an intermediate of the gas-phase silylation Rh(Me-amd)(CO)2 + Si2H6 → Rh(SiH3)(CO)2 + SiH3N(C(CH3)(NCH3))(CH3) (singlet, whose only reacting bonds are the old Rh-N and the new Rh-Si; Me-amd: N,N'-dimethylacetamidinate) was studied in ωB97X-D3(BJ), where its Rh-N bond length (bond that breaks during the reaction) equals 2.08 Å, its Rh-N Mayer bond order (bond broken by the reaction) equals 0.90, its scissile Si–Si bond distance equals 3.06 Å, its Mayer bond order of the silicon–silicon bond that breaks during the reaction equals 0.10, its Rh–Si separation for the bond created by the reaction equals 2.34 Å and its Rh-Si MBO (bond formed on reaction) equals 0.87.